First-principles data

A C atom (bonded to 3 H and C; one of 12 alike) of intact adsorbed Hf(OtBu)4 on bare Ru(0001) (coverage 0.63 per nm²) was studied in r2SCAN ΔSCF on r2SCAN+rVV10 geometries (remark: its lab check passed, but had no case like this), where its C 1s core-level binding energy (CLBE, Fermi-level reference, aligned to one measured peak) equals 284.41 eV.

Within PBEsol ΔSCF on r2SCAN+rVV10 geometries, a C atom (in CO; bonded to O, and to Ir of the surface) of reacted Co(CO)3(NO) (split into C2CoNO3 (on Ir) and CO (on Ir)) on clean Ir(111) (adsorbate coverage of 0.98 per nm²) (remark: its lab check passed, but had no case like this; other products may be lower) is found to have a C 1s core-level binding energy (CLBE, Fermi-level reference, aligned to one measured peak) of 286.16 eV.

A C atom (in C2H6InO; bonded to 3 H and C) of the adsorbed product of the step O-InEt2* + H2O → O-InEt(OH)* + C2H6 (earlier: InEt3 binds at O-H and loses Et as C2H6) on hydroxylated (0001) slab of wurtzite ZnO (bridging OH: 5.6 nm⁻²) (adsorbate coverage of 0.92 per nm²) was studied in HSE06 ΔSCF on r2SCAN+rVV10 geometries (remark: its lab check passed, but had no case like this; the slab has an unscreened polarization field; the slab's own field lowers the top's lines by roughly 0.2 eV against the substrate's; the product may have lower forms), where its C 1s core-level binding energy (CLBE, from the surface's pre-adsorption vacuum level, aligned to one measured peak) equals 288.80 eV.

Within r2SCAN ΔSCF on r2SCAN+rVV10 geometries, a C atom (in C8H19N2OW; bonded to 3 H and C; one of 6 alike) of the adsorbed product of the step O-W(NtBu)2(NMe2)* + H2O → O-W(NtBu)2(OH)* + HNMe2 (earlier: W(NtBu)2(NMe2)2 binds at O-H and loses NMe2 as HNMe2) on amorphous InGaZnO4 with 6.9 OH per nm² (coverage 0.86 per nm²) (remark: its lab check passed, but had no case like this; one small patch, and a learned potential made the glass; the surface is metastable, as it has a lower form; the product may have lower forms) is found to have a C 1s core-level binding energy (CLBE, from the surface's pre-adsorption vacuum level, aligned to one measured peak) of 289.54 eV.

Within PBEsol ΔSCF on r2SCAN+rVV10 geometries, a C atom (bonded to 3 H and C; one of 6 alike) of intact adsorbed Al(NEt2)3 on α-cristobalite SiO2(101) with 4.9 single silanols per nm² (coverage 0.61 per nm²) (remark: its lab check passed, but had no case like this; at best metastable, as a reacted form is lower) is found to have a C 1s core-level binding energy (CLBE, from the surface's pre-adsorption vacuum level, aligned to one measured peak) of 289.92 eV.

A C atom (bonded to H and 2 C, and to Ge of the surface) of intact adsorbed MgCp2 on clean Ge(100)-p(2×2) with buckled dimers (adsorbate coverage of 0.78 per nm²) was studied in HSE06 ΔSCF on r2SCAN+rVV10 geometries (remark: its lab check passed, but had no case like this; partly dissociated, with a bond stretched by over 18%), where its C 1s core-level binding energy (CLBE, from the surface's pre-adsorption vacuum level, aligned to one measured peak) equals 289.28 eV.

Within PBEsol ΔSCF on r2SCAN+rVV10 geometries, a C atom (in C2H5; bonded to 3 H and C) of the adsorbed product of the step ZnEt2 → ZnEt* + Et* on clean rutile TiO2(110) (adsorbate coverage of 0.87 per nm²) (remark: its lab check passed, but had no case like this; the product may have lower forms) is found to have a C 1s core-level binding energy (CLBE, from the surface's pre-adsorption vacuum level, aligned to one measured peak) of 289.85 eV.

A C atom (in C16H41HfN4; bonded to 3 H and C; one of 8 alike) of reacted Hf(NEt2)4 (turned into C16H41HfN4 (with H from the slab, on O)) on hydroxylated monoclinic HfO2 (-111) facet with 2.3 terminal OH and 2.3 μ-OH groups per nm² (adsorbate coverage of 0.57 per nm²) was studied in PBEsol ΔSCF on r2SCAN+rVV10 geometries (remark: its lab check passed, but had no case like this; other products may be lower), where its C 1s core-level binding energy (CLBE, from the surface's pre-adsorption vacuum level, aligned to one measured peak) equals 289.32 eV.

Within PBEsol ΔSCF on r2SCAN+rVV10 geometries, a C atom (bonded to O and Co, and to N of the surface; one of 2 alike) of intact adsorbed CoCp(CO)2 on pristine β-Si3N4(0001) (adsorbate coverage of 0.67 per nm²) (remark: its lab check passed, but had no case like this; the surface is metastable, as it has a lower form; less sure, as electrons probably drifted into a level that the hole pulls down) is found to have a C 1s core-level binding energy (CLBE, from the surface's pre-adsorption vacuum level, aligned to one measured peak) of 292.73 eV.

A C atom (bonded to O and Cr, and to 3 Mo of the surface; one of 3 alike) of intact adsorbed Cr(CO)6 on clean Mo(110) (adsorbate coverage of 0.89 per nm²) was studied in r2SCAN ΔSCF on r2SCAN+rVV10 geometries (remark: its lab check passed, but had no case like this), where its C 1s core-level binding energy (CLBE, Fermi-level reference, aligned to one measured peak) equals 284.55 eV.

A surface C atom (bonded to H and 3 Si; level with the adsorbate-free surface's top heavy atom) beside reacted H2S (split into SH (on Si) and H (on C)) on bare (11-20) face of 4H-SiC (adsorbate coverage of 0.93 per nm²) was studied in HSE06 ΔSCF on r2SCAN+rVV10 geometries (remark: its lab check passed, but had no case like this; other products may be lower), where its C 1s core-level binding energy (CLBE, from the surface's pre-adsorption vacuum level, aligned to one measured peak) equals 288.62 eV and its ΔEB(C 1s) relative to the substrate line equals 0.73 eV.

A C atom (bonded to 3 H and N; one of 4 alike) of intact adsorbed SiMe2(NMe2)2 on clean Al(111) (adsorbate coverage of 0.91 per nm²) was studied in r2SCAN ΔSCF on r2SCAN+rVV10 geometries (remark: its lab check passed, but had no case like this; the hole is probably overscreened in this small cell), where its C 1s core-level binding energy (CLBE, Fermi-level reference, aligned to one measured peak) equals 286.43 eV.

A C atom (bonded to H, O and 2 C; one of 4 alike) of intact adsorbed Ti(OiPr)4 on bare C54-TiSi2(001) (coverage 0.64 per nm²) was studied in r2SCAN ΔSCF on r2SCAN+rVV10 geometries (remark: its lab check passed, but had no case like this; the thin slab distorts; the surface is metastable, as it has a lower form), where its C 1s core-level binding energy (CLBE, Fermi-level reference, aligned to one measured peak) equals 286.43 eV.

Within RPBE ΔSCF on r2SCAN+rVV10 geometries, a C atom (in C6H5CoO; bonded to H, 2 C and Co; one of 4 alike) of the adsorbed product of the step CoCp(CO)2 → Co(C5H5)(CO)* + CO* on clean Ti(0001) (adsorbate coverage of 0.84 per nm²) (remark: its lab check passed, but had no case like this; the product may have lower forms) is found to have a C 1s core-level binding energy (CLBE, Fermi-level reference, aligned to one measured peak) of 284.53 eV.

Within HSE06 ΔSCF on r2SCAN+rVV10 geometries, a C atom (bonded to 3 H and In, and to Zr of the surface) of intact adsorbed InMe3 on pristine monoclinic ZrO2(-111) (adsorbate coverage of 0.75 per nm²) (remark: its lab check passed, but had no case like this) is found to have a C 1s core-level binding energy (CLBE, from the surface's pre-adsorption vacuum level, aligned to one measured peak) of 288.44 eV.

A C atom (in C7H13N2Ti; bonded to 3 H and N; one of 2 alike) of the adsorbed product of the step N-Ti(C5H5)(NMe2)2* + NH3 → N-Ti(C5H5)(NH2)(NMe2)* + HNMe2 (earlier: TiCp(NMe2)3 binds at N-H and loses NMe2 as HNMe2) on NH-terminated TiN(111) (1 ML of NH on the sites of the next N layer) (adsorbate coverage of 1.08 per nm²) was studied in RPBE ΔSCF on r2SCAN+rVV10 geometries (remark: its lab check passed, but had no case like this; an idealized termination; the product may have lower forms; the hole is probably overscreened in this small cell), where its C 1s core-level binding energy (CLBE, Fermi-level reference, aligned to one measured peak) equals 286.36 eV.

A C atom (in C4H10Ga; bonded to 3 H and C; C-C 1.53 Å) of the adsorbed product of the step O-H* + GaEt3 → O-GaEt2* + C2H6 on hydroxylated (010) surface of β-Ga2O3 with OH densities of 5.8 nm⁻² (terminal) and 5.8 nm⁻² (bridging) (adsorbate coverage of 0.73 per nm²) was studied in r2SCAN ΔSCF on r2SCAN+rVV10 geometries (remark: its lab check passed, but had no case like this; the product may have lower forms), where its C 1s core-level binding energy (CLBE, from the surface's pre-adsorption vacuum level, aligned to one measured peak) equals 289.88 eV.

A C atom (in CH3O; bonded to 3 H and O) of reacted MeOH (split into CH3O (on Y) and H (on O)) on adsorbate-free Y2O3(111) in the bixbyite structure (adsorbate coverage of 0.52 per nm²) was studied in PBEsol ΔSCF on r2SCAN+rVV10 geometries (remark: its lab check passed, but had no case like this; other products may be lower), where its C 1s core-level binding energy (CLBE, from the surface's pre-adsorption vacuum level, aligned to one measured peak) equals 291.20 eV.

A C atom (bonded to H and 2 C; C-C 1.40 to 1.46 Å) of intact adsorbed Pt(MeCp)Me3 on distorted cubic TaN(100) without adsorbates (adsorbate coverage of 0.65 per nm²) was studied in PBEsol ΔSCF on r2SCAN+rVV10 geometries (remark: its lab check passed, but had no case like this; the thin slab distorts; the surface is metastable, as it has a lower form; partly dissociated, with a bond stretched by over 18%; the slab is probably too thin, so it may be 0.4 eV off), where its C 1s core-level binding energy (CLBE, Fermi-level reference, aligned to one measured peak) equals 284.60 eV.

Within PBEsol ΔSCF on r2SCAN+rVV10 geometries, a C atom (bonded to 2 H and 2 C; one of 2 alike) of intact adsorbed (1,3-cyclohexadiene)(methylcyclopentadienyl)iridium on clean Cu(111) (adsorbate coverage of 0.67 per nm²) (remark: its lab check passed, but had no case like this; partly dissociated, with a bond stretched by over 18%; a charge-transfer final state, so the main line may lie higher) is found to have a C 1s core-level binding energy (CLBE, Fermi-level reference, aligned to one measured peak) of 285.10 eV.